{"compound": "La3CoIn", "space_group": "P6_3/mmc, no. 194", "method": "r2SCAN", "calculated band gap [eV]": 0.00}
{"compound": "HfPd3Zn2", "space_group": "P-3m1", "method": "r2SCAN", "calculated band gap [eV]": 0.00}
{"compound": "Rh5IrZn6", "space_group": "Cmmm, no. 65", "method": "r2SCAN", "calculated band gap [eV]": 0.00}
{"compound": "Rb2NaCaBr5", "space_group": "Cmc21", "method": "HSE06", "calculated band gap [eV]": 5.36}
{"compound": "CsTbS2", "space_group": "P6_3/mmc, no. 194", "method": "HSE06", "remark": "4f levels left out", "calculated band gap [eV]": 3.06}
{"compound": "Ni7Sn2GeAs2", "space_group": "I4/mmm", "method": "HSE06", "calculated band gap [eV]": 0.00}
{"compound": "Ag2PtI6", "space_group": "P-31m, no. 162", "method": "HSE06", "calculated band gap [eV]": 1.26}
{"compound": "ordered CoSb0.25As0.75", "space_group": "Pm, no. 6", "method": "r2SCAN", "calculated band gap [eV]": 0.00}
{"compound": "NaBiWO4(SeO4)", "space_group": "I-4, no. 82", "method": "HSE06", "calculated band gap [eV]": 5.11}
{"compound": "Rb2CdZnP2", "space_group": "P-6m2, no. 187", "method": "HSE06", "calculated band gap [eV]": 0.91}
{"compound": "V12Ge3As", "space_group": "Pmmm", "method": "r2SCAN", "calculated band gap [eV]": 0.00}
{"compound": "CrV3Sb2(PO4)6", "space_group": "P1, no. 1", "method": "r²SCAN+U", "calculated band gap [eV]": 1.43}